Computed values

We ran r2SCAN+rVV10 on Ca2CeThP4 in P2/m and found that its minimum Ce–P interatomic distance is 2.86 angstrom, its minimum Th–P interatomic distance is 2.89 angstrom and its minimum Ca–P interatomic distance is 2.96 angstrom. We ran r2SCAN+rVV10 on TlAg$_{2}$InTe$_{4}$ in No. 82 and found that its centre of gravity of the occupied In 5s states with respect to the top of the valence band is -6.22 eV, its number of 5p electrons per indium atom in filled states is 1.7, its number of 5s electrons per tellurium atom in filled states is 1.7, its centre of gravity of the occupied Te 5s states with respect to the top of the valence band is -11.27 eV, its number of 5p electrons per tellurium atom in filled states is 4.4 and its centre of gravity of the occupied Te 5p states with respect to the top of the valence band is -2.60 eV. When Ag$_{2}$Cr$_{2}$SbS$_{6}$ in No. 12 is calculated with DFT-r2SCAN, the total magnetic moment per atom is 0.00 μ_B/atom. When Gd$_{2}$Ru$_{3}$Ge$_{5}$ in No. 72 is calculated with DFT-r2SCAN, the stiffness coefficient c$_{11}$ is 265 GPa, the stiffness coefficient c$_{12}$ is 96.6 GPa, the stiffness coefficient c$_{13}$ is 82.9 GPa, the stiffness coefficient c$_{22}$ is 263 GPa, the stiffness coefficient c$_{23}$ is 101 GPa and the stiffness coefficient c$_{33}$ is 234 GPa. We ran DFT-r2SCAN on YZnAl3 in I4mm and found that its bare plasma frequency ω$_{pl}$ is 3.89 eV, its root mean square (RMS) electron velocity on the Fermi surface is 5.77 ×10⁵ m/s, its figure of merit ρ$_{0λ}$ is 20.1 ×10⁻¹⁶ Ω m², its smallest intraband plasma frequency is 3.81 eV, its ω$_{p}$,max is 3.93 eV and its product of resistivity and electron mean free path along the most favourable axis is 19.8 ×10⁻¹⁶ Ω m². We ran DFT-r2SCAN on PbMgNpO$_{6}$ in No. 163 and found that its minimum Np–O interatomic distance is 2.06 angstrom, its minimum Mg–O interatomic distance is 2.09 angstrom and its minimum Pb–O interatomic distance is 2.20 angstrom. We ran DFT-r2SCAN on Ba$_{2}$AgZn in No. 123 and found that its real part of the dielectric function at 633 nm is -1.2 and its imaginary relative permittivity (2nk) at 633 nm is 5.3. We ran r2SCAN+rVV10 on EuBiSb in No. 63 and found that its average Bader volume of Eu is 21.1 Å3, its average Bader volume of Bi is 33.8 Å3 and its average Bader volume of Sb is 34.8 Å3.